Q: What does DFT (PBEsol) give for BaTe₂ (barium ditelluride) (I4/mcm, #140) (+2% biaxial strain in (001), no Poisson relaxation)?
A: The hole effective mass (harmonic mean over directions) is 0.386 m₀, the energy relative to the unstrained structure is 7.130 meV atom⁻¹ and the mean biaxial stress (tension positive) is 1.505 GPa.

Task: estimate the DFT (PBEsol) result for Sc2In2Al3N7 (Cm) (-2.25% biaxial strain in the (001) plane, other dimensions held) (remark: doubtful).
Answer: hole effective mass (harmonic mean over directions) 0.616 m₀

Q: What does PET-OMat-S (machine-learned potential) give for SrVAs₂ (I4/mmm, #139)?
A: The G_Hill is 35.50 GPa, the Young's modulus (Voigt–Reuss–Hill average) is 89.98 GPa, the elastic stiffness coefficient c11 is 109.6 GPa, the elastic stiffness coefficient c12 is 44.94 GPa, the elastic stiffness coefficient c13 is 42.39 GPa and the elastic stiffness coefficient c33 is 102.1 GPa.

Task: estimate the DFT (PBEsol) result for ZrO2 (P42/nmc) (+3% biaxial strain in the (110) plane).
Answer: calculated bandgap 3.89 eV
Experimentally, unstrained ZrO2 (tetragonal, P42/nmc) has a band gap of 5.8 eV.

Q: What does r2SCAN meta-GGA give for ordered Hf₀.₅Ti₀.₅MoSi₂ (Pm, #6) (remark: doubtful: it includes the strain energy of another functional's geometry)?
A: The E_form is -0.53 eV/atom.

Q: What does DFT (PBE) give for cubic KBH4 (F-43m)?
A: The lattice parameter a is 6.708 angstrom, the density ρ is 1.187 g cm⁻³, the mean NN distance is 1.496 angstrom, the shortest bond length from B to its first coordination sphere is 1.230 angstrom and the distance from B to its farthest first-shell neighbor is 1.230 angstrom.
Measurements on it find a = 6.729 Å (cubic) and a density of 1.178 g/cm³ (cubic).

Q: What does DFT (PBE) give for TaNbC2 (R-3m) (-3% biaxial strain in the (0001) plane)?
A: The electronic DOS in a window of about ±0.2 eV centered on the Fermi energy is 0.338 states/eV per atom, the Fermi velocity averaged over the Fermi surface is 7.613 10⁵ m/s, the energy relative to the unstrained structure is 40.86 meV atom⁻¹ and the mean biaxial stress (tension positive) is -20.25 GPa.

Q: What does DFT (PBEsol) give for ZrN (zirconium nitride) (Fm-3m, #225) (using the NbN cell parameters)?
A: The mean NN distance is 2.189 angstrom and the average nearest-neighbor distance at the 6-coordinate Zr site is 2.189 angstrom.